{"compound": "interface between Ag (001) and Sr-terminated SrSnO3 (010) (orthorhombic perovskite structure)", "method": "r2SCAN+rVV10", "spacing [Å]": 2.65}
{"compound": "Sb(0001) on Al2O3(0001) (corundum structure)", "method": "r2SCAN+rVV10", "spacing [Å]": 2.65}
{"compound": "interface between Ni (111) and Al2O3 (01−12) (corundum structure)", "method": "r2SCAN+rVV10", "spacing [Å]": 1.99}
{"compound": "interface between Ru (0001) and NaTaO3 (010) (orthorhombic perovskite structure)", "method": "r2SCAN+rVV10", "spacing [Å]": 2.12}